compound & system & functional & remark & sublimation enthalpy at 298 K [kJ/mol] \\
\hline
solid C9H27Ge3P (SMILES [CH3][Ge]([CH3])([CH3])[P]([Ge]([CH3])([CH3])[CH3])[Ge]([CH3])([CH3])[CH3]) & molecular crystal, space group P21/c, 4 formula units per primitive cell, hypothetical packing copied from the Si analogue & r2SCAN-D4//rev-vdW-DF2 & the same calculation in rev-vdW-DF2 missed its lab check on differences between like compounds & 78.0 \\